Computed values

| compound | symmetry | system | functional | result |
|---|---|---|---|---|
| orthorhombic MgCdSTe | Pmc2_1 | - | PBEsol | Hill shear modulus 14.10 GPa; E_VRH 38.51 GPa; Poisson's ratio (Voigt–Reuss–Hill average) 0.366; aggregate compressional wave velocity VP 3.912 km s⁻¹; polycrystalline shear wave velocity 1.801 km s⁻¹; Debye temperature (elastic) 198.2 K |
| trigonal La2Pd6Sn | P-3m1 | - | PBEsol | DOS within ~0.2 eV of EF 0.540 states/eV per atom |
| tetragonal ZrRhAl5 | P4/mmm | - | PET-MAD-S 1.6 (machine-learned potential) | C44 69.77 GPa; Poisson's ratio (Voigt–Reuss–Hill average) 0.230 |
| rhombohedral Sc8C3Se3O | R-3m | P incorporated on the C sublattice, 1 of 6 replaced | r2SCAN | unit-cell parameter a 6.979 angstrom; lattice parameter c 18.18 angstrom; doped-site bond distance d_avg, averaged over the 6 nearest neighbours 2.489 angstrom; ΔV_atom/V_atom 2.981 % |
| orthorhombic In2Al2NP3 | Pmm2 | As incorporated on the P sublattice (site 1 of 2), 1 of 12 replaced | PBEsol | calculated energy gap between occupied and unoccupied states 0.122 eV |
| MgPb2SSe2 | Imm2 | (010) surface, 8.8 Å film | PET-OMat-S (machine-learned potential) | surface energy γ 0.20 J/m^2 |
| triclinic SnGe5 | P1 | Si incorporated on the Sn sublattice (site 2 of 2), 1 of 6 replaced | HSE06 | substitutional energy -0.12 eV |
| tetragonal RbMnAs | P4/nmm | neutral As-on-Mn antisite, 24-atom host supercell | MGGAC | DOS within ~0.4 eV of EF 0.247 states/eV per atom; spin polarization around the Fermi energy -8.14 %; net μ_spin per cell 5.714 μ_B; maximum local spin moment 4.024 μ_B |